When the initial uptake of tris(tert-butoxy)(hydroxy)silane with no inhibitor on bare ruthenium(0001) versus amorphous SiO2, OH coverage 4.1 nm⁻² (precursor supplied at 10 Pa) is calculated with transition-state theory on r²SCAN+rVV10 (no better than guessing on published processes) (remark: this method missed its lab check on sticking probabilities; first steps on ideal surfaces, not a film's selectivity; one patch of a glass that a learned potential made; the limits are for a further step that takes 1 s or no time; the slab has a lower form; this approach missed its lab check on selectivity), the lower bound on the uptake rate on Ru(0001) relative to that on SiO2 at 150 °C, as log10 is 0.0, the lower bound on the uptake rate on Ru(0001) relative to that on SiO2 at 250 °C, as log10 is 4.7, the lower bound on the uptake rate on Ru(0001) relative to that on SiO2 at 350 °C, as log10 is 5.1, the upper limit of the log10 uptake-rate ratio Ru(0001)/SiO2 at 150 °C is 4.1, the upper limit of the log10 uptake-rate ratio Ru(0001)/SiO2 at 250 °C is 6.1 and the upper limit of the log10 uptake-rate ratio Ru(0001)/SiO2 at 350 °C is 6.9.